First-principles data

CsLiMoBr6 (C2)
functional: HSE06
largest unsigned sphere-projected magnetic moment among molybdenum sites: 1.52 μB

CuC3N7H4 (P-1)
functional: HSE06
largest unsigned sphere-projected magnetic moment among copper sites: 0.67 μB

TiGeVO6 (P42nm)
functional: HSE06
largest unsigned sphere-projected magnetic moment among vanadium sites: 0.81 μB

MgUF5 (C2/c)
functional: HSE06
largest unsigned sphere-projected magnetic moment among uranium sites: 2.43 μB

CuGeO3 (P21/c)
functional: HSE06
largest unsigned sphere-projected magnetic moment among copper sites: 0.75 μB

TiSbPoO6 (P312)
functional: HSE06
largest unsigned sphere-projected magnetic moment among titanium sites: 0.60 μB

Ca5Ge3O (I4/mcm)
functional: HSE06
largest unsigned sphere-projected magnetic moment among germanium sites: 0.14 μB

KCu2H3P2O8F2 (C2/m)
functional: HSE06
largest unsigned sphere-projected magnetic moment among copper sites: 0.79 μB

K3Ag2PbF9 (P-3m1)
functional: HSE06
largest unsigned sphere-projected magnetic moment among silver sites: 0.22 μB

Cs2IrTe3O12 (C2/m)
functional: HSE06
largest unsigned sphere-projected magnetic moment among iridium sites: 0.50 μB

Fe2RhCl8 (Cm)
functional: HSE06
largest unsigned sphere-projected magnetic moment among iron sites: 3.90 μB
largest unsigned sphere-projected magnetic moment among chlorine sites: 0.21 μB

Rb2LiCrO4 (Fddd)
functional: HSE06
largest unsigned sphere-projected magnetic moment among chromium sites: 0.77 μB

Sr2Ca3Bi2Cu4O12 (I4/mmm)
functional: HSE06
largest unsigned sphere-projected magnetic moment among copper sites: 0.62 μB

ordered MnI2.5Cl0.5 (Pm)
functional: HSE06
largest unsigned sphere-projected magnetic moment among manganese sites: 4.35 μB
largest unsigned sphere-projected magnetic moment among iodine sites: 0.27 μB

RbLiSbCl6 (P312)
functional: HSE06
largest unsigned sphere-projected magnetic moment among antimony sites: 0.19 μB
largest unsigned sphere-projected magnetic moment among chlorine sites: 0.11 μB

TlCr(SO4)2 (P-3)
functional: HSE06
largest unsigned sphere-projected magnetic moment among chromium sites: 2.47 μB

CaVF4 (C2/c)
functional: HSE06
largest unsigned sphere-projected magnetic moment among vanadium sites: 2.22 μB

CaMn4Si5O15 (P-1)
functional: HSE06
largest unsigned sphere-projected magnetic moment among manganese sites: 4.26 μB

Bi2MnIrO8 (Cmmm)
functional: HSE06
largest unsigned sphere-projected magnetic moment among manganese sites: 3.49 μB
largest unsigned sphere-projected magnetic moment among iridium sites: 0.61 μB
largest unsigned sphere-projected magnetic moment among oxygen sites: 0.14 μB

Ni3Co3Te2O16 (Cm)
functional: HSE06
largest unsigned sphere-projected magnetic moment among nickel sites: 0.82 μB
largest unsigned sphere-projected magnetic moment among oxygen sites: 0.18 μB
largest unsigned sphere-projected magnetic moment among cobalt sites: 0.12 μB

WHBr6 (P-1)
functional: HSE06
largest unsigned sphere-projected magnetic moment among tungsten sites: 0.63 μB

NaCu3V4O12 (Im-3)
functional: HSE06
largest unsigned sphere-projected magnetic moment among vanadium sites: 0.75 μB
largest unsigned sphere-projected magnetic moment among copper sites: 0.70 μB

Rb4K2Fe2O5 (C2/m)
functional: HSE06
largest unsigned sphere-projected magnetic moment among iron sites: 3.26 μB
largest unsigned sphere-projected magnetic moment among oxygen sites: 0.14 μB

NaMn3I8 (R-3m)
functional: HSE06
largest unsigned sphere-projected magnetic moment among manganese sites: 4.57 μB